We ran GGA-PBEsol on Sc3Co2Ga (P4/mmm) (spins ferromagnetic) and found that its atomic volume is 15.8 Å3/atom.